Simulation summary

* Au2 Si2 Sm1 [I4/mmm]: HSE06 net magnetic moment 1.19 μB per atom